Ca2HgCuP2 (P-6m2) | DFT-LDA | volume 19.5 Å³ per atom
tetragonal Cu2SiO4 (I-42d), -0.8% (001) biaxial strain | hybrid DFT (HSE06) | magnetization M 0.29 μB per atom
hexagonal ScPdSi (P-6m2) | DFT (r2SCAN) | out-of-plane (c-axis) ρλ product 12.26 10⁻¹⁶ Ω m²
cubic dimagnesium silicide (Mg2Si) (Fm-3m), uniaxial strain ∥ [001]: -1.2% | hybrid DFT (HSE06) | calculated bandgap energy 0.48 eV [measured: unstrained Mg2Si (antifluorite, Fm-3m): band gap 0.77 eV (0 K)]
cubic Cs2AgRhCl6 (Fm-3m) | PET-MAD-S 1.6 (machine-learned potential) | volume 26.5 Å³ per atom
Al2In2P3Sb (Pmm2) | HISS+SOC | volume 24.6 Å³ per atom
trigonal SrLaAg2Sn2 (P-3m1) | r2SCAN+SOC | volume 27.7 Å³ per atom
rhombohedral In2Ga3P3As2 (R3m), +1.5% (11-20) biaxial strain | MACE-MPA-0+D3(BJ) (machine-learned potential) | volume 24.0 Å³ per atom
Ag2Al2SSe3 (C2), +3.6% uniaxial strain along [100], other dimensions held | OFR2 | E_strain 7.557 meV/atom | σ_uniaxial (tensile > 0) 3.046 GPa
stannite-type Cu2HgSnSe4, sheared by +4.5% between the [001] and [110] axes | DFT (r2SCAN) | E_strain 4.617 meV/atom | shear stress 1.340 GPa
rhombohedral Li2TaBiO6 (R3) | DFT (r2SCAN) | calculated bandgap energy 2.12 eV
monoclinic Ba2CuNiO4 (C2/m), -3% (001) biaxial strain | TASK | magnetization M 0.12 μB per atom
orthorhombic Rh2GeSb (Pmc21) | hybrid DFT (HSE06) | calculated bandgap energy 0.00 eV
rhombohedral BSiPN4 (R3), +1.5% (10-10) biaxial strain | HSE06+BSE | Eb^exc of the direct-exciton ground state 0.800 eV | EX (lowest bright state) 5.131 eV | RI at 589 nm (incl. excitons) 2.033
orthorhombic V2WSi6 (C222) | rSCAN | DOS within ~0.2 eV of EF 0.421 states/eV per atom
D022 trinickel aluminide | hybrid DFT (HSE06) | volume 11.0 Å³ per atom
rhombohedral ZnPbPAs (R3m), in the ZnSnPAs lattice | DFT-LDA | DOS within ~0.2 eV of EF 0.072 states/eV per atom
rock-salt magnesium selenide, uniaxial strain ∥ [111]: -0.75% | DFT (PBEsol) (remark: without LO-TO splitting) | top zone-centre optical mode 193 cm^-1
GaPOS3 (P1), -1.2% uniaxial strain along [001] | DFT (PBEsol) | static dielectric constant κ 8.0
hexagonal Cu6MgAl (P-6m2), in the Cu6ZnAl lattice | DFT (PBEsol) | electrical resistivity at 300 K 4.4 μΩ-cm
tetragonal HfNbSi2As2 (P4mm) | hybrid DFT (HSE06) | lowest zone-centre optic mode frequency (negative when imaginary) 102.4 cm^-1
tetragonal AgSc2AsSe2 (I-4m2), uniaxial strain ∥ [100]: +1% | DFT (PBEsol) | lowest zone-centre optic mode frequency (negative when imaginary) 19.77 cm^-1 | direction-averaged optical dielectric constant 8.081 | isotropically averaged refractive index n(λ → ∞) 2.843
cubic MgTaIrZn (F-43m) | optB88-vdW | formation energy from the elements -0.37 eV per atom
monoclinic In2AlSbAs2 (Cm) | DFT (r2SCAN) | lowest zone-centre optic mode frequency (negative when imaginary) 49.82 cm^-1